Simulation summary

At the HSE06 level, a RuCu2Al6(11-20) slab in #164 (8.1 Å thick) (remark: doubtful: it includes the strain energy of another functional's geometry) shows a surface energy of 1.41 J/m².
According to r²SCAN, an Ir3Ni(100) slab in #139 (9.4 Å thick) has a surface energy of 3.02 J/m².
At the PBEsol level, a wurtzite CdSe(10-10) slab in #186 (11.2 Å thick) shows a surface energy of 0.30 J/m².
According to PET-OMat-S (machine-learned potential), a MoPd12(001) slab in #204 (7.3 Å thick) has a surface energy of 1.54 J/m².
According to PBEsol, a Pd5Ag7(100) slab in #12 (6.4 Å thick) has a surface energy of 1.41 J/m².
At the PBEsol level, a PdNiCu2(11-20) slab in #166 (7.8 Å thick) shows a surface energy of 2.01 J/m².
At the PBEsol level, a Ti2Nb3Ru5(100) slab in #12 (6.5 Å thick) shows a surface energy of 2.71 J/m².
According to PET-OMAD-S (machine-learned potential), the (311) surface plane of auricupride (AuCu3) (5.6 Å thick) has a surface energy of 1.70 J/m².
At the BEEF-vdW level, the (100) surface of VCoGe in Pnma (6.0 Å film) (remark: doubtful: it includes the strain energy of another functional's geometry) shows a surface energy of 1.98 J/m².
At the HSE03 level, the (11-20) surface of NbV2C2 in R-3m (6.0 Å film) (remark: doubtful: it includes the strain energy of another functional's geometry) shows a surface energy of 3.41 J/m².
At the LDA level, a Ta4MnSi(101) slab in #124 (5.8 Å thick) (remark: doubtful: it includes the strain energy of another functional's geometry) shows a surface energy of 3.11 J/m².
According to SevenNet-l3i5 (machine-learned potential), a La6ZnIn(100) slab in #139 (7.9 Å thick) has a surface energy of 0.40 J/m².
At the r²SCAN level, the (100) surface of Sc2RuZn4 in P4/nmm (13.4 Å film) shows a surface energy of 1.58 J/m².
At the BEEF-vdW level, the (110) surface of Heusler ZrNi2Ga in Fm-3m (4.3 Å film) shows a surface energy of 1.61 J/m².
According to OFR2, a La4CoCl5(100) slab in #12 (16.0 Å thick) (remark: doubtful: it includes the strain energy of another functional's geometry) has a surface energy of 0.12 J/m².
At the EAM (force field) level, the (110) surface of AgAl3 in P4/nmm (4.1 Å film) shows a surface energy of 1.03 J/m².
According to r²SCAN, a BaMg2AuZn(100) slab in #107 (6.7 Å thick) has a surface energy of 0.72 J/m².
According to r²SCAN, an IrGe(110) slab in #62 (6.0 Å thick) has a surface energy of 1.74 J/m².
According to r²SCAN, a TiNb2Mo3(010) slab in #35 (11.3 Å thick) has a surface energy of 2.56 J/m².
According to MACE-MPA-0 (machine-learned potential), a CsCeS2(11-20) slab in #166 (4.2 Å thick) has a surface energy of 0.37 J/m².
At the vdW-DF-C09 level, a Ca2HfO4(100) slab in #55 (8.5 Å thick) shows a surface energy of 1.83 J/m².
At the LDA level, a CaH2F4(010) slab in #70 (12.6 Å thick) (remark: doubtful: it includes the strain energy of another functional's geometry) shows a surface energy of 0.66 J/m².
According to r²SCAN, a NbVMn2(110) slab in #123 (8.3 Å thick) (remark: doubtful) has a surface energy of 1.99 J/m².
According to r²SCAN+D3(BJ)-ATM, an Al2PAs(110) slab in #122 (5.9 Å thick) (remark: doubtful: it includes the strain energy of another functional's geometry) has a surface energy of 1.11 J/m².
According to SevenNet-l3i5 (machine-learned potential), an Y3AuZn2(11-20) slab in #164 (12.5 Å thick) has a surface energy of 0.67 J/m².
According to r²SCAN, an YCuO3(100) slab in #62 (9.3 Å thick) has a surface energy of 1.17 J/m².
At the HSE06 level, a Pt2Ni3Al5(110) slab in #10 (5.4 Å thick) (remark: doubtful: it includes the strain energy of another functional's geometry) shows a surface energy of 1.87 J/m².
At the PBEsol level, a La5Au(110) slab in #123 (5.3 Å thick) shows a surface energy of 0.82 J/m².
According to PET-OMAD-S (machine-learned potential), a Ti7Rh(100) slab in #71 (7.7 Å thick) has a surface energy of 2.04 J/m².
At the r²SCAN+SOC level, a Sc2SiSe(11-20) slab in #166 (5.7 Å thick) shows a surface energy of 1.48 J/m².
At the HISS level, a CaMnRuSi2(100) slab in #119 (4.0 Å thick) (remark: doubtful: it includes the strain energy of another functional's geometry) shows a surface energy of 1.43 J/m².
According to HISS, a NiSe2(110) slab in #141 (9.7 Å thick) (remark: doubtful: it includes the strain energy of another functional's geometry) has a surface energy of 0.36 J/m².